First-principles data

## C2 Ti1 W1 (space group No. 187)
r²SCAN results
formation energy: -0.42 eV/atom

## SrNb₂O₆ (strontium metaniobate) (space group No. 60)
HSE results
formation energy: -2.96 eV/atom